DFT results

compound  method  remark  result
single Hf adatom at a close-packed step of fcc Co(100)  r2SCAN+rVV10  this method missed its lab check on barriers; the adatom is metastable, as it's lower once it enters or rearranges the surface  upper-terrace diffusion barrier (hopping) 0.350 eV; diffusion barrier for hopping along the lower step edge 0.171 eV; energy barrier for an adatom at the upper step edge to hop down to the lower terrace 0.950 eV; Ehrlich–Schwoebel barrier for hopping (step-descent saddle energy minus terrace saddle energy) 0.670 eV; activation energy for step descent via the exchange mechanism, starting at the upper edge 0.531 eV; EES (exchange), descent saddle relative to terrace saddle 0.251 eV
a single Mg adatom at an A step (with a square microfacet) of Re(0001)  DFT-PBEsol  the same calculation in r2SCAN+rVV10 missed its lab check on barriers  upper-terrace diffusion barrier (hopping) 0.070 eV; diffusion barrier for hopping along the lower step edge 0.264 eV; energy barrier for an adatom at the upper step edge to hop down to the lower terrace 0.461 eV; Ehrlich–Schwoebel barrier for hopping (step-descent saddle energy minus terrace saddle energy) 0.413 eV
one Sb adatom at the triangular-microfaceted B step of the Cu(111) surface  r2SCAN+rVV10  this method missed its lab check on barriers  upper-terrace diffusion barrier (hopping) 0.032 eV; diffusion barrier for hopping along the lower step edge 0.385 eV; energy barrier for an adatom at the upper step edge to hop down to the lower terrace 0.704 eV; Ehrlich–Schwoebel barrier for hopping (step-descent saddle energy minus terrace saddle energy) 0.614 eV; activation energy for step descent via the exchange mechanism, starting at the upper edge 0.021 eV; EES (exchange), descent saddle relative to terrace saddle -0.069 eV
one Al adatom at the triangular-microfaceted B step of the Pd(111) surface  DFT-PBEsol  the same calculation in r2SCAN+rVV10 missed its lab check on barriers; the adatom is metastable, as it's lower once it enters or rearranges the surface; the program warned about an electronic state  upper-terrace diffusion barrier (hopping) 0.160 eV; diffusion barrier for hopping along the lower step edge 0.313 eV; energy barrier for an adatom at the upper step edge to hop down to the lower terrace 0.640 eV; Ehrlich–Schwoebel barrier for hopping (step-descent saddle energy minus terrace saddle energy) 0.508 eV; activation energy for step descent via the exchange mechanism, starting at the upper edge 0.114 eV; EES (exchange), descent saddle relative to terrace saddle -0.017 eV
lone aluminum adatom at an A step on Al(111) whose edge has zinc in every second site  DFT-PBEsol  the same calculation in r2SCAN+rVV10 missed its lab check on barriers; the adatom is metastable, as it's lower once it enters or rearranges the surface; the added element's arrangement is assumed  upper-terrace diffusion barrier (hopping) 0.030 eV; diffusion barrier for hopping along the lower step edge 0.400 eV; activation energy for step descent via the exchange mechanism, starting at the upper edge 0.000 eV; EES (exchange), descent saddle relative to terrace saddle 0.016 eV
a single Zn adatom at a close-packed step of W(110)  RPBE  the same calculation in r2SCAN+rVV10 missed its lab check on barriers  upper-terrace diffusion barrier (hopping) 0.222 eV; diffusion barrier for hopping along the lower step edge 0.283 eV; energy barrier for an adatom at the upper step edge to hop down to the lower terrace 0.295 eV; Ehrlich–Schwoebel barrier for hopping (step-descent saddle energy minus terrace saddle energy) 0.094 eV
isolated Mg adatom at the A step of stepped Os(0001) (square microfacet)  DFT-PBEsol  the same calculation in r2SCAN+rVV10 missed its lab check on barriers  upper-terrace diffusion barrier (hopping) 0.074 eV; diffusion barrier for hopping along the lower step edge 0.379 eV; energy barrier for an adatom at the upper step edge to hop down to the lower terrace 0.146 eV; Ehrlich–Schwoebel barrier for hopping (step-descent saddle energy minus terrace saddle energy) 0.235 eV
single Nb adatom at a close-packed step on the Ir(100) surface  RPBE  the same calculation in r2SCAN+rVV10 missed its lab check on barriers  upper-terrace diffusion barrier (hopping) 1.179 eV; diffusion barrier for hopping along the lower step edge 0.918 eV; energy barrier for an adatom at the upper step edge to hop down to the lower terrace 1.793 eV; Ehrlich–Schwoebel barrier for hopping (step-descent saddle energy minus terrace saddle energy) 0.830 eV; activation energy for step descent via the exchange mechanism, starting at the upper edge 1.149 eV; EES (exchange), descent saddle relative to terrace saddle 0.186 eV
a single Rh adatom at a B step (with a triangular microfacet) of Ag(111)  r2SCAN+rVV10  this method missed its lab check on barriers; the adatom is metastable, as it's lower once it enters or rearranges the surface  upper-terrace diffusion barrier (hopping) 0.032 eV; diffusion barrier for hopping along the lower step edge 0.437 eV; energy barrier for an adatom at the upper step edge to hop down to the lower terrace 0.649 eV; Ehrlich–Schwoebel barrier for hopping (step-descent saddle energy minus terrace saddle energy) 0.580 eV; activation energy for step descent via the exchange mechanism, starting at the upper edge 0.005 eV; EES (exchange), descent saddle relative to terrace saddle -0.063 eV
single Zn adatom at a close-packed step on the Rh(100) surface  RPBE  the same calculation in r2SCAN+rVV10 missed its lab check on barriers  upper-terrace diffusion barrier (hopping) 0.519 eV; diffusion barrier for hopping along the lower step edge 0.404 eV; energy barrier for an adatom at the upper step edge to hop down to the lower terrace 0.659 eV; Ehrlich–Schwoebel barrier for hopping (step-descent saddle energy minus terrace saddle energy) 0.191 eV; activation energy for step descent via the exchange mechanism, starting at the upper edge 1.240 eV; EES (exchange), descent saddle relative to terrace saddle 0.772 eV
a single Pd adatom at a close-packed step of V(110)  DFT-PBEsol  the same calculation in r2SCAN+rVV10 missed its lab check on barriers  upper-terrace diffusion barrier (hopping) 0.346 eV; diffusion barrier for hopping along the lower step edge 0.365 eV; energy barrier for an adatom at the upper step edge to hop down to the lower terrace 1.149 eV; Ehrlich–Schwoebel barrier for hopping (step-descent saddle energy minus terrace saddle energy) 0.929 eV; activation energy for step descent via the exchange mechanism, starting at the upper edge 0.490 eV; EES (exchange), descent saddle relative to terrace saddle 0.270 eV
one Cu adatom at the triangular-microfaceted B step of the Zn(0001) surface  RPBE  the same calculation in r2SCAN+rVV10 missed its lab check on barriers  upper-terrace diffusion barrier (hopping) 0.045 eV; diffusion barrier for hopping along the lower step edge 0.348 eV; energy barrier for an adatom at the upper step edge to hop down to the lower terrace 0.032 eV; Ehrlich–Schwoebel barrier for hopping (step-descent saddle energy minus terrace saddle energy) -0.012 eV; activation energy for step descent via the exchange mechanism, starting at the upper edge 0.032 eV; EES (exchange), descent saddle relative to terrace saddle -0.012 eV